Calculated properties

YCuO₂ (space group No. 123) / the RPA on formation and cohesion (on r²SCAN's orbitals) / RPA cohesive energy: 5.33 eV/atom / ACFDT-RPA formation energy: -2.22 eV/atom
InAlSe₂S (space group No. 156) / r²SCAN+rVV10 / D_calc: 4.56 g/cc / decomposition energy (negative if stable): 80 meV atom⁻¹ / E_coh per atom: 3.82 eV/atom